Calculations on the reaction O-H* + HfCpCl3 → O-Hf(C5H5)Cl2* + HCl (HfCpCl3 = trichloro(cyclopentadienyl)hafnium) at a full inhibitor layer of bis(dimethylamino)dimethylsilane (bound by SiMe2(NMe2)2 + H* → SiC4H12N* + C2H7N; 1.7 per nm²) on a-HfO2 with an OH site density of 6.7 sites/nm² (1.19 nm² surface unit cell, gas-phase pressure of 10 Pa) with transition-state theory on optB88-vdW//r2SCAN+rVV10 (remark: not checked against measurements; from a constrained structure, not a true saddle; one patch of a glass that a learned potential made; with estimated vibrations) yield a log10 of the net rate per site in s⁻¹ at 150 °C, ignoring competing reactions of -6.4, a log10 of the net rate per site in s⁻¹ at 250 °C, ignoring competing reactions of -5.1 and a log10 of the net rate per site in s⁻¹ at 350 °C, ignoring competing reactions of -4.2.

Calculations on the reaction Rh(chd)* + O* → Rh(cyclo[CH2CHCHCHCHCH])* + OH* on Rh(111) (chd: 1,3-cyclohexadiene) with harmonic transition-state theory on optB88-vdW//rev-vdW-DF2 (remark: the same calculation in rev-vdW-DF2 missed its lab check on barriers) yield a log10(k_f/s⁻¹) at 200 °C, per site at unit coverages of 3.8, a log10(k_f/s⁻¹) at 300 °C, per site at unit coverages of 5.4, a log10(k_f/s⁻¹) at 400 °C, per site at unit coverages of 6.5 and a log10 of the backward rate constant in site⁻¹ s⁻¹ at 300 °C and unit coverages of 4.7.

Calculations on substitutional Ge on the As sublattice at an anti-phase boundary on (110) in AlAs (space group F-43m, No. 216) (laterally displaced from the ideal structure, net charge -1 e (e > 0)) with DFT-r2SCAN (remark: not checked against measurements; the reference site may not be converged) yield a segregation energy at the site closest to the fault plane (negative = bound) of -0.511 eV.

Calculations on a missing Zr atom neighboring substitutional F on the O site (VZr–FO) in ordered Hf0.5Zr0.5O2 (space group Pc, No. 7) (polar orthorhombic phase, Hf and Zr in alternate (001) planes, charge -1, on the O site with 2 Hf at 2.04 to 2.13 Å and 1 Zr at 2.17 Å, atom: O with 1 O at 1.49 Å and 1 Hf at 2.12 Å, 1.7 Å from the defect) with HSE06 ΔSCF on r2SCAN geometries (remark: such values missed their lab check) yield an O 1s core-level shift relative to the same site in the perfect crystal of 1.39 eV and an O 1s BE shift referenced to the mean over O sites in the pristine host of 1.15 eV.